Computed values

Q: What does SevenNet-l3i5 (machine-learned potential) give for Y4SbTe3 (Cmmm, orthorhombic)?
A: The volume is 30 Å³/atom.

Q: What does DFT-LDA give for NaAg2AlCl6 (R3, rhombohedral) ((10-10) plane strained biaxially by +0.8%)?
A: The calculated smallest direct gap is 2.669 eV.

Task: estimate the r2SCAN meta-GGA result for Fe3Rh (Fm-3m, cubic).
Answer: density of states within about 0.2 eV of the Fermi level 0.332 states/eV per atom, mean Fermi velocity 5.487 10⁵ m/s, spin polarisation near the Fermi level -36.70 % and largest spin moment on one atom 3.091 μB

Q: What does r2SCANh give for C6N6O3 (P21, monoclinic) ((001) plane strained biaxially by +0.75%)?
A: The calculated smallest direct gap is 3.764 eV.

Q: What does r2SCAN meta-GGA give for SrYMg4Pt2 (Amm2, orthorhombic) (uniaxial strain ε = -2% along [100])?
A: The longest distance from Y to its first shell of neighbours is 3.497 Å and the mean transverse strain is 0.600 %.

Task: estimate the DFT (PBEsol) result for AgInSn (P4mm) (at 4 GPa).
Answer: volume 21 Å³/atom

Q: What does r2SCAN meta-GGA give for La2VNiO6 (R-3, rhombohedral) (+1% biaxial (0001) strain at constant perpendicular cell length) (remark: not the ground state)?
A: The calculated band gap is 0.6 eV.

Q: What does WC give for KC2N2I (C2/m, monoclinic) (uniaxial strain ε = +2% along [010])?
A: The calculated smallest direct gap is 4.767 eV.

Task: estimate the r2SCAN meta-GGA result for Ti5Co3 (P4/mmm, tetragonal).
Answer: volume 14 Å³/atom

Q: What does r2SCAN-L give for TaRh6Ga (P4/mmm, tetragonal)?
A: The density of states within about 0.2 eV of the Fermi level is 0.710 states/eV per atom.

Q: What does SevenNet-l3i5 (machine-learned potential) give for Cd2SnS3 (Immm)?
A: The shear modulus (Hill average) is 24.47 GPa, the Young's modulus (Hill average) is 65.22 GPa, the Poisson's ratio (Hill average) is 0.333, the longitudinal speed of sound in a polycrystal is 4.205 km/s, the transverse speed of sound in a polycrystal is 2.106 km/s and the elastic Debye temperature is 250.8 K.

Task: estimate the TM result for Ti6CuP2 (P-62m, hexagonal).
Answer: volume 15 Å³/atom

Task: estimate the WC result for Ti2Ag (I4/mmm) (+0.75% uniaxial strain along [100]).
Answer: density of states within about 0.2 eV of the Fermi level 0.689 states/eV per atom and mean Fermi velocity 3.309 10⁵ m/s

Task: estimate the RPA@PBEsol result for CeNi2Al3 (P6/mmm) (remark: doubtful: it includes the strain energy of another functional's geometry).
Answer: energy of formation -0.6 eV/atom

Task: estimate the rVV10 result for Zr2TaS6 (C2/m, monoclinic).
Answer: energy of formation -1.5 eV/atom

Q: What does DFT (PBEsol) give for Ba2Pd3O5 (Cmmm) (at 5 GPa)?
A: The density of states within about 0.2 eV of the Fermi level is 0.575 states/eV per atom.

Q: What does MS2 give for Nb3Co2Rh (Cm, monoclinic) (under 12 GPa)?
A: The calculated band gap is 0.0 eV.

Task: estimate the vdW-DF-cx result for YSeF (C2/m, monoclinic).
Answer: calculated smallest direct gap 2.428 eV

Q: What does DFT (PBEsol) give for AuCu5 (Pmmn, orthorhombic) (uniaxial strain ε = -1.5% along [001])?
A: The density of states within about 0.4 eV of the Fermi level is 0.305 states/eV per atom, the energy relative to the unstrained cell is 1.688 meV/atom and the uniaxial stress, positive in tension is -2.912 GPa.

Task: estimate the HSE06 hybrid DFT result for YPd2Al3 (P6/mmm) (on the lattice of UPd2Al3).
Answer: density of states within about 0.2 eV of the Fermi level 0.369 states/eV per atom

Q: What does DFT (PBEsol) give for Sc4SiSe2S (Fmmm)?
A: The volume is 19 Å³/atom.

Q: What does r2SCAN meta-GGA give for NiCu2Al4 (Cmmm, orthorhombic) (same cell size and shape as IrCu2Al4)?
A: The elastic Debye temperature is 524.0 K.

Q: What does vdW-DF-cx give for C7H5NS5 (P-1) (remark: doubtful: it includes the strain energy of another functional's geometry)?
A: The energy of formation is 0.1 eV/atom.

Task: estimate the WC result for K6AsBi (P-6m2).
Answer: bulk modulus 14 GPa

Q: What does DFT (PBEsol) give for Pt2Te (P63/mmc, hexagonal)?
A: The volume is 19 Å³/atom.

Q: What does r2SCAN+D3(BJ) give for CO2 (P42/mnm, tetragonal) (under 4 GPa)?
A: The lowest optical phonon at the zone centre (negative if imaginary) is 146.2 cm⁻¹.

Q: What does r2SCAN meta-GGA give for KNaCdSnS4 (I-4, tetragonal) (under +1.5% shear between [100] and [001])?
A: The mean electron mass is 0.32 m_e.

Task: estimate the RPA@r2SCAN result for Na2PdNiH6 (P-3m1, trigonal).
Answer: energy of formation -0.1 eV/atom

Q: What does PET-MAD-S 1.6 (machine-learned potential) give for Mg2CuGaSe4 (Ama2, orthorhombic)?
A: The energy of formation is -1.0 eV/atom.

Task: estimate the SOGGA result for Sc4PdNi3 (R-3m, rhombohedral) ((0001) plane strained biaxially by -2%).
Answer: calculated band gap 0.0 eV

Task: estimate the r2SCAN meta-GGA result for NiAs-type ZrTe.
Answer: density 7.526 g/cm³, mean distance to the nearest neighbour 2.932 Å, lattice constant a 3.763 Å, lattice constant c 7.874 Å and shortest distance from Zr to another atom 2.932 Å
Measurements on ZrTe (P63/mmc) find a = 3.95 Å (NiAs type).

Task: estimate the SCAN+rVV10 result for Mn2Cl2BrI (R3m, rhombohedral) (uniaxial strain ε = +1% along [0001]).
Answer: largest spin moment on one atom 4.534 μB